Simulation summary

Sr2TiGeO6 (space group Fm-3m) was studied in rigid-ion Morse (force field), where its Hill-averaged shear modulus G_H equals 102.9 GPa, its polycrystalline Young's modulus (Hill) equals 260.1 GPa, its single-crystal elastic constant C11 equals 269.9 GPa, its single-crystal elastic constant C12 equals 141.0 GPa, its single-crystal elastic constant C44 equals 140.7 GPa and its Poisson's ratio (Hill) equals 0.264.

Ti3RuZn4 (space group P4/mmm) was studied in HSEsol, where its calculated electronic band gap equals 0.00 eV.